Within PET-OMAD-S (machine-learned potential), monoclinic ordered Ge0.5Si4.5C (Cm) (ε_biax = +3% in the (010) plane) is found to have an energy relative to the unstrained cell of 21.63 meV/atom and a mean in-plane stress, positive in tension of 6.703 GPa.
rhombohedral ordered TiPtGe0.5Si0.5 (R3m) (ε_biax = +1.6% in the (0001) plane) was studied in PW91 (remark: doubtful: it includes the strain energy of another functional's geometry), where its energy relative to the unstrained cell equals 8.037 meV/atom.
monoclinic In2Ga2SbBi3 (Pm) (-3.6% (001) biaxial strain, out-of-plane dimension fixed) was studied in MACE-MPA-0 (machine-learned potential), where its energy relative to the unstrained cell equals 13.84 meV/atom and its mean in-plane stress, positive in tension equals -2.269 GPa.
tetragonal ordered In0.5Al0.5Sb (P-4m2) (-2.25% (001) biaxial strain, out-of-plane dimension fixed) was studied in DFT-PBE, where its energy relative to the unstrained cell equals 10.58 meV/atom and its mean in-plane stress, positive in tension equals -2.411 GPa.
Within MACE-MPA-0 (machine-learned potential), rhombohedral ordered Ga0.625Al0.375P0.5As0.5 (R3m) (ε_biax = -1% in the (10-10) plane) is found to have an energy relative to the unstrained cell of 2.062 meV/atom and a mean in-plane stress, positive in tension of -1.501 GPa.
Within EAM (force field), orthorhombic FeCo7 (Cmm2) (ε_[010] = +2%, uniaxial) is found to have an energy relative to the unstrained cell of 3.816 meV/atom and a uniaxial stress, positive in tension of 5.510 GPa.
Ge3Si (P-6m2) (-2% uniaxial strain along [0001]) was studied in DFT (LDA), where its energy relative to the unstrained cell equals 4.771 meV/atom and its uniaxial stress, positive in tension equals -3.627 GPa.
Within PET-MAD-S 1.6 (machine-learned potential), zinc blende beryllium selenide (F-43m) (+4.5% shear, axes [110] and [001]) is found to have an energy relative to the unstrained cell of 7.918 meV/atom and a shear stress of 3.229 GPa.